Simulation summary

Q: What does r2SCAN molecular dynamics give for the recoil ejection of SiF from the surface of (100) face of silicon, 2×1 reconstructed and covered with one hydrogen per dimer atom, after 1.7 hydrogen atoms per square nanometer are swapped for fluorine (T = 0 K, supercell area 1.18 nm², one trajectory following a 8.683 eV outward normal recoil of the whole SiF species, with its Si atom 1.51 Å deeper than the topmost atom and 3 Si–Si bonds to the surface)?
A: The maximum restoring force on SiF is 4.68 eV/Å, the vertical displacement of SiF at maximum force is 1.20 Å, the outgoing polar angle θ_out of SiF at the point of escape is 44 degrees, the lateral kinetic energy of SiF as it clears the surface is 0.54 eV, the kinetic part of the SiF rovibrational energy at escape is 0.04 eV and the slab kinetic energy at the moment of SiF escape is 0.69 eV.

Task: estimate the HSE06 result for interstitial O near the interface of amorphous SiO2 on amorphous InGaZnO4 (3.0 Å into the amorphous InGaZnO4 from interface 2, bonded to 1 In + 1 O at charge +1, bonded to 3 In at charge -2) (remark: one site in one model; a metastable level; not converged with the cell's size; its depth differs with its charge; this method missed its lab check; includes rebonding).
Answer: E − E_V of amorphous InGaZnO4 for the vertical -1 → -2 transition 3.86 eV, relaxation energy after the vertical transition from charge -1 to -2 2.35 eV, E − E_V of amorphous InGaZnO4 for the vertical -2 → -1 transition 0.13 eV, relaxation energy after the vertical transition from charge -2 to -1 1.38 eV and configuration-coordinate difference ΔQ between the -1 and -2 charge states 17.5 amu^½ Å

Task: estimate the PBEsol result for Cl-for-Ru substitution at the CSL interface of RuAl(110) and TiN(111) (Ti-terminated) (A = 1.64 nm² per solute, coincidence lattice of 13:21 surface meshes, azimuthal rotation 11.3°, TiN strained by 1.7% and -1.2%) (remark: the same calculation in r2SCAN missed its lab check; an idealized interface, with no sites tried inside the TiN; the conductor would break within itself first).
Answer: Rice-Wang change in work of separation per solute atom, solute on the RuAl fracture surface (negative if embrittling) -2.95 eV

Task: estimate the r2SCAN + a Boltzmann size-effect model result for Ti2PbC (space group P63/mmc) ((0001) top surface, current in that plane and perpendicular to [11-20], single crystal with fully diffuse surfaces) (remark: not checked against measurements; its bulk resistivity comes from a calculation that missed its lab check).
Answer: resistivity of a 5 nm wide square wire at 295 K 28.1 μΩ·cm, resistivity of a 10 nm wide square wire at 295 K 21.4 μΩ·cm and resistivity of a 20 nm wide square wire at 295 K 17.9 μΩ·cm

Task: estimate the DD-RSH-CAM result for interstitial Cu in cubic Y2O3 (space group Ia-3) (remark: the guest may have taken a host atom's site; this charge state isn't settled).
Answer: closest copper–oxygen distance, charge state -2 2.06 Å

Q: What does r2SCAN give for an O atom (bonded to 1 Ga and 3 Zn; 3.46 Å from the defect) at an O vacancy holding two H (charge +2; as one H on metal and a hydroxyl; the missing O was bonded to 3 In and 1 Ga; nearest metals Ga at 1.8 Å, In at 2.3 Å, In at 2.5 Å, In at 2.5 Å and Ga at 3.6 Å) in In-Ga-Zn oxide (amorphous, 2:1:2 metal atomic ratio) (remark: not checked against measurements; a learned potential made the glass; without the cell's charged background, about 0.2 eV higher per unit of positive charge; with the core hole its sign may differ)?
A: The initial-state O 1s core-level shift (CLS) from the mean O binding energy in the defect-free film is -0.14 eV and the O 1s binding energy shift without final-state effects, relative to the same atom in the absence of the defect is 0.01 eV.

Q: What does HSE06+rVV10 on r2SCAN+rVV10 geometries give for one Na atom on free-standing pristine monolayer 1H-WSe2 (remark: not checked against measurements)?
A: The penetration barrier through the sheet from the landing site is 6.09 eV.

Task: estimate the TASK on r2SCAN+rVV10 geometries result for a shorted BaTiO3 FeCAP (P4mm phase, (001) orientation) with SrO-terminated SrRuO3(001) on both sides (single-domain TiO2-terminated slab at -1% biaxial misfit strain, 17 cation layers thick, cubic perovskite SrRuO3 constrained to the slab's in-plane lattice, abrupt contacts) (remark: the same calculation in r2SCAN+rVV10 missed its lab check; sensitive to spin; a band edge is near the Fermi level in r2SCAN+rVV10, so carriers may spill into the film; includes any change in the interface's bonding).
Answer: switching-induced shift of the electron injection barrier (P away from minus toward the electrode) 1.10 eV

Task: estimate the r2SCAN with HSE06 band edges result for the point defect Cu_Hf in ferroelectric orthorhombic HfO2 (remark: such peaks were too low in GaN; this method missed its lab check on levels).
Answer: vertical emission energy for radiative hole capture by the -3 state 2.30 eV

Task: estimate the r2SCAN+rVV10 result for polar orthorhombic (Pca21) ZrO2 with Ge on 6.25% of the cation sites ((001) layer under equibiaxial strain of 0%, one Zr30Ge2O64 special quasi-random cell, domain-wall-free polarization reversal through the tetragonal phase) (remark: this method missed its lab check; real films switch at far lower fields).
Answer: forward intrinsic coercive field (maximum-slope estimate from the switching path) 8.4 MV/cm and intrinsic coercive field from max. dE/dP along the path, backward switching 6.2 MV/cm

Task: estimate the r2SCAN result for monoclinic (P21/c) HfO2 with Pb on 6.25% of the cation sites and compensating vacancies on 3.12% of the O sites (stress-free, one quasi-random Hf30Pb2O62 cell) (remark: not checked against measurements).
Answer: calculated energy band gap (counting any defect levels) 3.43 eV

Task: estimate the ωB97M-V//PBE0-D3(BJ) result for gaseous WCl5(CO).
Answer: electronic ground-state spin multiplicity 2

Task: estimate the r2SCAN ΔSCF on r2SCAN+rVV10 geometries result for an N atom (in C9H24HfN3; bonded to 2 C and Hf) of the adsorbed product of the step Hf(NEtMe)4 → Hf(NEtMe)3* + NEtMe* on bare m-ZrO2(-111) surface (surface coverage 0.75 nm⁻²) (remark: not checked against measurements; the product may have lower forms).
Answer: ΔBE(N 1s) relative to N bonded to 2 C and 1 Hf in Hf(NEtMe)4(g) 0.06 eV, ΔBE_initial-state(N 1s) vs. N bonded to 2 C and Hf in Hf(NEtMe)4(g) 1.00 eV and final-state component of ΔBE(N 1s) vs. N bound to 2 C and Hf in Hf(NEtMe)4(g) -0.94 eV

Q: What does r2SCAN give for the point defect Se_O in low quartz (SiO2) (spin-polarized, total moment 1 μB at charge state -1 and 0 μB at charge state -2, not the lowest-energy structure but a metastable one at charge state -2) (remark: one charge is never the lowest (negative U); it has rearranged away from the named sites; one vibration describes it poorly; one charge would lose its carrier to a band; from an extrapolated curve; such barriers missed their lab check, and real ones can be far lower)?
A: The Marcus barrier for electron capture in charge state -1 is 0.65 eV.

Task: estimate the ωB97M-V//ωB97X-D3(BJ) result for the gas-phase dissociation SiCl4(NHMe2)⁻ → SiCl3(NHMe2)⁻ (as loosely held pieces) + Cl (remark: not checked against measurements).
Answer: reaction energy for dissociation at 0 K 2.24 eV

Task: estimate the scalar-relativistic r2SCAN result for an isolated neutral Mn–Xe atom pair (lowest electronic state found, classical scattering, repulsive part of the potential, Mn projectile on a stationary Xe target, lab-frame energy) (remark: not checked against measurements).
Answer: nuclear stopping power per unit atomic number density at 142 eV 274 eV Å², nuclear stopping power per unit atomic number density at 426 eV 505 eV Å², nuclear stopping power per unit atomic number density at 1418 eV 889 eV Å² and nuclear stopping power per unit atomic number density at 4255 eV 1400 eV Å²

Task: estimate the optB88-vdW//rev-vdW-DF2 result for the reaction Co(CO)3(NO)(g) + SiHCl3(g) + 7/2 H2(g) → CoSi(s) + 3 CO(g) + 3 HCl(g) + NH3(g) + H2O(g) (remark: this method missed its lab check, putting depositions too far uphill).
Answer: reaction energy (electronic) 1.01 eV, reaction Gibbs energy at 200 °C with all gaseous species at partial pressures of 1 bar -0.51 eV, reaction Gibbs energy at 300 °C with all gaseous species at partial pressures of 1 bar -0.88 eV and reaction Gibbs energy at 400 °C with all gaseous species at partial pressures of 1 bar -1.24 eV

Q: What does PBEsol give for GaN in the flat-layer P6_3/mmc-type hexagonal structure (planarity imposed), 8.33% of cation sites occupied by Sc (epitaxially strained to the (0001) plane of the wurtzite phase at -1% biaxial strain, single Ga44Sc4N48 SQS) (remark: not checked against measurements)?
A: The energy relative to the wz film is 541.5 meV per formula unit.

Q: What does r2SCAN + defect scattering theory give for the point defect Al_Co in cobalt silicide CoSi2 (space group #225) (remark: not checked against measurements)?
A: The dilute-limit defect resistivity per at.% is 4.85 μΩ cm per at.%.

Q: What does r2SCAN give for a Ga atom (bonded to 5 O; to 4 O without the defect; 3.41 Å from the defect) at an O vacancy holding two H (charge 0; as two H on metals; the missing O was bonded to 3 Ga; nearest metals Ga at 1.6 Å, Ga at 1.8 Å, Ga at 2.7 Å, Ga at 2.8 Å and Ga at 3.4 Å) in glassy Ga2O3 (remark: such values missed their lab check; a learned potential made the glass)?
A: The gallium-71 quadrupolar coupling C_Q is 20.0 MHz and the electric-field-gradient (EFG) asymmetry η is 0.24.

Q: What does LAK + Boltzmann transport with a constant mean free path give for Rh3In2S2 shandite (after r2SCAN structural relaxation) (remark: the same calculation in r2SCAN missed its lab check)?
A: The low-field ordinary Hall constant at 295 K for a field applied along the a direction (positive if hole-like) is 4.47 ×10⁻¹⁰ m³/C, the ordinary weak-field Hall coefficient at 295 K with the field along the c axis (negative for electron-like carriers) is 6.98 ×10⁻¹⁰ m³/C and the orientationally averaged weak-field ordinary Hall coefficient at 295 K is 5.30 ×10⁻¹⁰ m³/C.

Task: estimate the transition-state theory on rev-vdW-DF2//r2SCAN+rVV10 result for the reaction Mo(NtBu)2(NMe2)2 → Mo(NtBu)(NMe2)2* + NtBu* (Mo(NtBu)2(NMe2)2 = bis(tert-butylimido)bis(dimethylamido)molybdenum) at a full inhibitor layer of ethanol (bound by EtOH → C2H5O* + ½ H2; 6.7 per nm²), less one molecule per cell, on bare W(110) (1.48 nm² cell, gas at 10 Pa) (remark: not checked against measurements; from a constrained structure, not a true saddle; its electronic state is in doubt; the reference layer relaxed to a lower form; with estimated vibrations).
Answer: lg(k/s⁻¹) for the reaction starting from the adsorbed state, 250 °C -49.0

Task: estimate the HSE06 result for a vacancy of C next to a vacancy of C in 4H-SiC (space group P63mc) (on the hexagonal site of C and the quasi-cubic site of C, net spin 0 μB at charge +2 and 1 μB at charge +1) (remark: from an extrapolated curve; such barriers missed their lab check, and real ones can be far lower).
Answer: classical electron trapping barrier from configuration-coordinate potential energy curves, defect charge +2 before capture 0.83 eV

Q: What does a collision-limit estimate on r2SCAN-D4//PBE0-D3(BJ) give for the gas-phase reaction [Sc(NMe2)3]2 → 2 Sc(NMe2)3 (remark: not checked against measurements)?
A: The log10(k∞,max/s⁻¹) at 200 °C is -7.1, the log10(k∞,max/s⁻¹) at 300 °C is -2.5 and the log10(k∞,max/s⁻¹) at 400 °C is 0.7.